First-principles data

formula	space group	case	theory	remark	result
SiOCH, modeled as methylated amorphous SiO2 with 2.8 Si-CH3 and 1.4 OH per nm²	-	reaction iPrOH → OiPr* + H* (by O-H scission, opening one of the surface's Si-O bonds; iPrOH = isopropanol), cell footprint 1.45 nm²	optB88-vdW//r2SCAN+rVV10	not checked against measurements; one patch of a glass that a learned potential made; the slab may have a lower form	reaction energy to the adsorbed products, relative to the separated reactants -0.27 eV
W2As3	C2/m	r2SCAN structure, axes b < c < a	PBEsol + Boltzmann transport with a constant relaxation time	the same calculation in r2SCAN missed its lab check on Hall coefficients for a constant mean free path; a component's sign depends on the scattering that is assumed	direction-averaged initial slope dρ_H/dB of the ordinary Hall resistivity at 295 K (negative if electron-like) -1.78 ×10⁻¹⁰ m³/C
1 ML H(fcc)/Ru(0001)	-	(cyclopentadienyl)tris(dimethylamido)hafnium adsorbed, cell footprint 1.01 nm²	transition-state theory on r2SCAN+rVV10	not checked against measurements; a lower, reacted state exists; another reaction may be faster	activation energy for molecular desorption from the Arrhenius equation at 250 °C 0.95 eV; log10 of the prefactor of molecular desorption in s⁻¹ at 250 °C 19.2; log10 of the rate coefficient for molecular desorption in s⁻¹ at 150 °C 7.8; log10 of the rate coefficient for molecular desorption in s⁻¹ at 250 °C 10.0; log10 of the rate coefficient for molecular desorption in s⁻¹ at 350 °C 11.4; log10 of the rate coefficient for molecular desorption in s⁻¹ at 450 °C 12.4
subsurface F interstitial in CoAl(110) (Al/Co termination)	-	1.5 F atoms/nm², lowest-energy site within 2.15 Å below the surface	rev-vdW-DF2	-	F height above the topmost atoms of the clean surface -1.35 Å; distance from the fluorine atom to its nearest aluminum neighbor 1.90 Å; distance from the fluorine atom to its nearest cobalt neighbor 1.93 Å; F Bader charge -0.95 e
antiparallel SnSe2/GaSe heterobilayer with AbbA CbA stacking (SnSe2 on top)	-	sites labeled bottom to top, uppercase for anions and lowercase for cations, strained to the same lattice parameter	rev-vdW-DF2	not checked against measurements; sensitive to the choice of valence shells	energy difference from the AbbA BaC stacking order -9.15 meV per unit cell; distance from the top atomic plane of the lower layer to the bottom atomic plane of the upper layer 3.061 Å
substrate-free HfO2 film with a thickness of 3 cation layers, cut parallel to the (111) plane of the polar Pca21 crystal	-	polar axis along c, in-plane lattice parameters relaxed, areas refer to the as-cut cell, clean surfaces	PBEsol on r2SCAN+rVV10 geometries	not checked against measurements	ΔE_bulk of the parent phase relative to the m-phase (P21/c) 60.0 meV per cation; vacuum level step across the film (positive-polarization side minus negative-polarization side) -1.27 eV
0.5 ML O(3-fold hollow)/Mo(110)-(2×1)	-	C atom (bonded to 3 H and Ga; one of 2 alike) of intact adsorbed GaMe3, at a coverage of 0.89/nm²	PBEsol ΔSCF on r2SCAN+rVV10 geometries	its lab check passed, but had no case like this; at best metastable, as a reacted form is lower	binding energy Eb of the carbon 1s level with respect to the Fermi energy after calibration to one experimental line 283.45 eV
polar orthorhombic (Pca21) ZrO2 with La on 6.25% of the cation sites, Ce on 3.12% of the cation sites and compensating vacancies on 1.56% of the O sites	-	stress-free, one quasi-random Zr29La2CeO63 cell, uniform polarization reversal with oxygen crossing the cation planes, through Pbcm	r²SCAN	not checked against measurements	switching barrier Eb 131.8 meV per formula unit; energy difference between the reversed and initial states at fixed dopant positions -1.1 meV per formula unit; spontaneous polarisation along c, taken as half the switched charge 69.4 μC/cm2
hydrogen interstitial defect in amorphous In-Ga-Zn oxide of metal composition In:Ga:Zn = 5:1:6	-	+1 charge, hydroxyl H on an O linked to Zn at 1.98 Å and In at 2.11, 2.54 Å, next O at 1.54 Å from H	r²SCAN	a learned potential made the glass; this method's wavenumbers just missed their lab check	O-H stretching frequency in the harmonic approximation 2562 cm⁻¹; d(O–H) 1.025 Å; Bader charge on H 0.63 e
amorphous indium gallium zinc oxide with an atomic ratio of In:Ga:Zn = 1:3:6	-	Zn atom (bonded to 4 O; to 5 O without the defect; 2.49 Å from the defect) at an O vacancy (charge 0; the missing O was bonded to 1 Ga and 3 Zn; nearest metals Zn at 2.1 Å, Zn at 2.1 Å, Zn at 2.5 Å, Ga at 2.6 Å and Ga at 3.1 Å)	HSE06 on r2SCAN geometries	such values missed their lab check; a learned potential made the glass	nuclear quadrupole coupling constant C_Q of ⁶⁷Zn 27.7 MHz
WSi2	I4/mmm	off-center B on W's site	LAK + defect scattering theory	not checked against measurements; only the initial slope, as a whole at.% may add far less	Δρ0,avg/c in the dilute limit 117 μΩ cm per at.%
beta-gallia	No. 12	point defect Se_O, 4i Wyckoff site, 3 Ga neighbours, mean distance 1.91 Å	HSE06	this charge state isn't settled	nearest-neighbor Se-Ga distance (charge state 0) 2.28 Å; magnitude of the Se displacement from its lattice site for defect charge 0 0.51 Å
N_O in amorphous In-Ga-Zn-O (In:Ga:Zn = 2:2:1)	-	O site, d(O–Ga) = 1.83, 1.99 Å and d(O–In) = 2.14 Å in the pristine structure, EF = E_CBM, chemical potentials from ½N2 and ½O2	DD-PBE0	a learned potential made the glass; not checked against measurements, and a related check on crystals missed; one site in one model	charged-state formation energy (q = +1) 6.27 eV; charged-state formation energy (q = -1) 3.54 eV
amorphous In-Ga-Zn oxide (In:Ga:Zn = 1:3:2)	-	O atom (bonded to 1 Ga and 2 Zn; 2.74 Å from the defect) at interstitial H (charge -1; as H on metal; nearest metals Ga at 1.6 Å, Zn at 2.0 Å, Ga at 2.6 Å, Ga at 2.9 Å and Ga at 3.0 Å)	r²SCAN	such values missed their lab check; a learned potential made the glass; usually not the lowest form at this charge	¹⁷O C_Q 4.59 MHz; electric-field-gradient (EFG) asymmetry η 0.67
amorphous InGaZnO4 (cooled at 3 K/ps)	-	Zn atom (bonded to 3 O and 1 H; to 4 O without the defect; 1.97 Å from the defect) at an O vacancy holding two H (charge +2; as one H on metal and a hydroxyl; the missing O was bonded to 2 In, 1 Ga and 1 Zn; nearest metals Ga at 1.9 Å, Zn at 2.1 Å, In at 2.3 Å, In at 2.5 Å and Zn at 3.3 Å)	r²SCAN	not checked against measurements; a learned potential made the glass; without the cell's charged background, about 0.2 eV higher per unit of positive charge; with the core hole its sign may differ	initial-state contribution to the Zn 1s binding energy shift from the average over Zn atoms in the defect-free film 1.15 eV; initial-state Zn 1s core-level binding energy shift relative to the same atom in the defect-free structure 1.03 eV
polar Pca2₁ phase of ZrO2 with 6.25 cat.% Ge	-	(001)-oriented film at -1% epitaxial strain, biaxial, one Zr30Ge2O64 special quasirandom structure, uniform switching through the Pbcm phase, oxygen ions passing through the cation planes	r2SCAN+rVV10	not checked against measurements	switching barrier Eb 135.9 meV per formula unit; energy difference between the reversed and initial states at fixed dopant positions 0.3 meV per formula unit; spontaneous polarisation along c, taken as half the switched charge 75.4 μC/cm2
decomposition of adsorbed CH2CCHCCH2 to adsorbed CH2CCH and adsorbed CH2C on Al/Sc-terminated Al3Sc(111)	-	-	optB88-vdW//rev-vdW-DF2	the same calculation in rev-vdW-DF2 missed its lab check	ETS − EIS, with the adsorbed reactant as initial state 1.05 eV
polar orthorhombic (Pca21) HfO2 with In on 6.25% of the cation sites and compensating vacancies on 1.56% of the O sites	-	(001) film, equibiaxial strain -2%, one SQS realization, cell contents Hf30In2O63	HSE06 on r2SCAN+rVV10 geometries	not checked against measurements	calculated band gap Eg (counting any defect levels) 5.05 eV
amorphous indium gallium zinc oxide with an atomic ratio of In:Ga:Zn = 5:1:3	-	O atom (of a hydroxyl; neighbours In at 2.18 Å (which has 6 O), Zn at 2.20 Å (6 O), In at 2.25 Å (6 O); H at 0.978 Å; 0.98 Å from the defect) at interstitial H (charge +1; as a hydroxyl; nearest metals In at 2.6 Å, Zn at 2.6 Å, In at 2.6 Å, In at 2.6 Å and In at 2.7 Å), 1 eV broadening, energies calibrated against the measured ZnO peak	r2SCAN with a full core hole	not checked against measurements; a learned potential made the glass	O K-edge XAS peak cross-section (1st of 3 peaks) 1.30 Mb; O K-edge XAS intensity at the top of peak 2 of 3 (as a cross section) 0.86 Mb; photoabsorption cross-section σ at the 3rd of 3 O K-edge peaks 0.40 Mb
H-terminated Si(100)-(2×1), one H per dimer atom	-	etch step (*Si)2(*SiH)SiH + HBr(g) → (*Si)(*SiH)SiHBr + *SiH (HBr breaking the Si-Si back bond), simulation cell with a 1.18 nm² cross-section parallel to the surface	HSE06-D3(BJ)//r2SCAN+rVV10	not checked against measurements	adsorption energy before reaction (negative if bound) -0.25 eV; product energy with respect to the separated reactants -0.29 eV
4H-SiC	P63mc	Ga on Si's site next to a vacancy of C, on the hexagonal site of Si and the quasi-cubic site of C, net spin 1 μB at charge 0 and 0 μB at charge -1, in a metastable form at charge 0	r²SCAN	a lower electronic state was found; such values missed their lab check	spectral width of the emission at T = 0 K (h⁺ capture, initial q = -1) 0.39 eV
conversion of [Sn(H2O)5]²⁺ to dissolved [Sn(C3H2O4)(H2O)2] in water with uptake of one C3H2O4²⁻ and loss of 3 H2O	-	ligand, in any protonation state: malonate	ωB97M-V/C-PCM//B3LYP-D4 with no outer waters	the same calculation in ωB97M-V/SMD missed its lab check	log10 of the stability constant at 25 °C 30.2
a single Au adatom on W(110)	-	unreacted with the surface	RPBE	the same calculation in r2SCAN+rVV10 missed its lab check	adatom binding energy Eb, free-atom reference (positive = bound) 3.18 eV
Mo adatom on free-standing monolayer 2H-WS2	-	-	rev-vdW-DF2	the same atoms are lower as another defect; not checked against measurements	defect formation energy in the neutral charge state, with the Mo chemical potential set by bcc Mo 5.74 eV
gaseous GeHFCl2	-	name: dichlorofluorogermane	ωB97X-D3(BJ)	-	R_Ge–H 1.518 Å; R_Ge–F 1.722 Å; distance from the germanium centre to a ligand chlorine atom 2.113 Å; Cl–Ge–Cl interatomic angle 109 deg; Cl–Ge–F angle 107 deg; Cl–Ge–H angle 112 deg
the reaction IrF6* → IrF5* + F* on Ir(111) precovered with 5.8 NH per nm²	-	1.03 nm² cell	rev-vdW-DF2	the layer rearranges into a higher form than its reference, and a lower one may exist	dTS(Ir-F), breaking bond 2.65 Å; magnitude of the TS imaginary frequency with the slab atoms held fixed 108 cm⁻¹; net Bader charge of the adsorbate at the transition state -1.68 e; zero-point energy correction to the forward activation energy -0.01 eV
one cadmium atom on an unsupported 1H-phase WS2 monolayer with one sulfur vacancy on the upper side	-	adsorbed state for incidence from below	r2SCAN+rVV10	this method missed its lab check	height relative to the layer mid-plane (negative below) -4.49 Å
one Pd atom on free-standing monolayer 1H-WSe2 with a vacancy of one W and all its six Se neighbours	-	-	RPBE on r2SCAN+rVV10 geometries	not checked against measurements; the empty opening is metastable; leaving the opening costs more; this method shows no barrier at that structure	penetration barrier through the sheet from the landing site -0.01 eV
gaseous Zr(NEt2)4	-	name: tetrakis(diethylamido)zirconium	r2SCAN-D4//ωB97X-D3(BJ)	not checked against measurements; more diffuse functions might bind the anion more; the ion is at best metastable	adiabatic electron affinity -0.18 eV; anion VDE 0.09 eV
the gas-phase reaction Al(acac)Cl2 → Al(CH3C(O)CHC(CH2)O)Cl + HCl	-	acac: acetylacetonate	PBE0-D3(BJ)	not checked against measurements	ΔrH(298 K) 302.5 kJ/mol; ΔS at 298 K and 1 bar 140 J/(mol K)
Σ7 (321)[-111] symmetric tilt grain boundary in CsCl-type IrAl	-	-	GGA-PBEsol	not checked against measurements	grain boundary energy per unit area 1.155 J m⁻²
bare Cu(100)	-	ordered monolayer of the phosphonic acid C4H11O3P (R-PO(OH)2 → RPO3* + H2, R = butyl)	optB88-vdW on rev-vdW-DF2 geometries	this kind of calculation missed its lab check	grafting density giving the lowest per-molecule energy (of 3.94, 4.51 and 5.26) 3.94 molecules/nm²